DFT results

a collision-limit estimate on ωB97M-V//PBE0-D3(BJ) predicts that the gas-phase reaction AlH2(tBu) → AlH2 + tBu (remark: not checked against measurements) has a log10(k∞,max/s⁻¹) at 200 °C of -13.7, a log10(k∞,max/s⁻¹) at 300 °C of -8.1 and a log10(k∞,max/s⁻¹) at 400 °C of -4.2.
a collision-limit estimate on r²SCAN-D4//PBE0-D3(BJ) predicts that the gas-phase reaction Cr(dmap)3 → Cr(dmap)2 + dmap (dmap: 1-dimethylamino-2-propoxo) (remark: not checked against measurements) has a log10(k∞,max/s⁻¹) at 200 °C of -7.6, a log10(k∞,max/s⁻¹) at 300 °C of -2.4 and a log10(k∞,max/s⁻¹) at 400 °C of 1.3.